Simulation summary

compound	symmetry	theory	result
ordered In₀.₅Al₀.₅N	#26	r2SCAN + SOC	valence spin splitting 0.00 meV; conduction spin splitting 0.00 meV
CsCd₃Br₇	#12	r2SCAN + SOC	valence spin splitting 0.00 meV; valence spin splitting coefficient α 0.00 eV Å; conduction spin splitting 0.00 meV; conduction spin splitting coefficient α 0.00 eV Å
Pb₂Zr₃S₈	#12	r2SCAN + SOC	valence spin splitting 0.00 meV; valence spin splitting coefficient α 0.00 eV Å; conduction spin splitting 0.00 meV; conduction spin splitting coefficient α 0.00 eV Å
FrCuCl₄	#15	r2SCAN + SOC	valence spin splitting 0.00 meV; valence spin splitting coefficient α 0.00 eV Å; conduction spin splitting 0.00 meV; conduction spin splitting coefficient α 0.00 eV Å
ordered Sr₃Sb₀.₅AsP₀.₅	#14	r2SCAN + SOC	valence spin splitting 0.00 meV; valence spin splitting coefficient α 0.00 eV Å; conduction spin splitting 0.00 meV; conduction spin splitting coefficient α 0.00 eV Å
ordered Mg₀.₅Cd₀.₅S	#166	r2SCAN + SOC	valence spin splitting 0.00 meV; valence spin splitting coefficient α 0.00 eV Å; conduction spin splitting 0.00 meV; conduction spin splitting coefficient α 0.00 eV Å
GeS	#160	r2SCAN + SOC	valence spin splitting 40 meV; conduction spin splitting 16 meV; conduction spin splitting coefficient α 0.45 eV Å
Rb2LiTlTe2	Ibam	r2SCAN + SOC	valence spin splitting 0.00 meV; valence spin splitting coefficient α 0.00 eV Å; conduction spin splitting 0.00 meV; conduction spin splitting coefficient α 0.00 eV Å
Sb2AsP	Cm	r2SCAN + SOC	valence spin splitting 37 meV; conduction spin splitting 8 meV
RbTlGeOS₂	#12	r2SCAN + SOC	valence spin splitting 0.00 meV; valence spin splitting coefficient α 0.00 eV Å; conduction spin splitting 0.00 meV; conduction spin splitting coefficient α 0.00 eV Å
Fr₂MgH₄	#139	r2SCAN + SOC	valence spin splitting 0.00 meV; valence spin splitting coefficient α 0.00 eV Å; conduction spin splitting 0.00 meV; conduction spin splitting coefficient α 0.00 eV Å
C₃₀H₁₈N₄O₆	#1	r2SCAN + SOC	valence spin splitting 0.00 meV; conduction spin splitting 0.00 meV
KCuAl₂Cl₈	#148	r2SCAN + SOC	valence spin splitting 0.00 meV; valence spin splitting coefficient α 0.00 eV Å; conduction spin splitting 0.00 meV; conduction spin splitting coefficient α 0.00 eV Å
0D Cs₃Sb₂I₉	-	r2SCAN + SOC	valence spin splitting 0.00 meV; valence spin splitting coefficient α 0.00 eV Å; conduction spin splitting 0.00 meV; conduction spin splitting coefficient α 0.00 eV Å
KCdZnCl5	C2/c	r2SCAN + SOC	valence spin splitting 0.00 meV; valence spin splitting coefficient α 0.00 eV Å; conduction spin splitting 0.00 meV; conduction spin splitting coefficient α 0.00 eV Å
GaP3O9	Cc	r2SCAN + SOC	valence spin splitting 0.00 meV; conduction spin splitting 0.00 meV